Within HSE06 on r²SCAN geometries, an In atom (bonded to 5 O; 2.52 Å from the defect) at an O vacancy holding two H (charge 0; as two H on metals; the missing O was bonded to 1 In and 3 Zn; nearest metals Zn at 1.9 Å, In at 2.0 Å, Zn at 2.1 Å, Zn at 2.9 Å and Zn at 3.1 Å) in a-InGaZnO4 at a low density of 4.75 g/cm³ (remark: such values missed their lab check, which had only other elements; a learned potential made the glass) is found to have a ¹¹⁵In quadrupolar coupling constant C_Q of -99 MHz.